First-principles data

We ran optB88-vdW on Pt4CuAg3Bi8 [P-3m1] and found that its density of states within about 0.4 eV of the Fermi level is 0.385 states/eV per atom. We ran DFT-PBEsol on a Sb-on-Zn substitution (site 1 of 2) in MgBeZn2Te4 [No. 156] (1 in 8) (remark: doubtful: the cell isn't fully relaxed) and found that its net spin moment of the cell is 0.883 μB and its largest spin moment on one atom is 0.262 μB. When a Pb-on-Ti substitution in HfTi4N4 [No. 87] (1 in 16) is calculated with DFT-r2SCAN, the lattice constant a is 6.898 Å, the lattice constant c is 4.259 Å, the mean distance from the doped site to its 5 nearest neighbours is 2.408 Å and the change in volume per atom is 2.770 %. We ran DFT (LDA) on In4AlN5 [No. 8] (remark: doubtful: it includes the strain energy of another functional's geometry) and found that its formation energy is -0.48 eV/atom.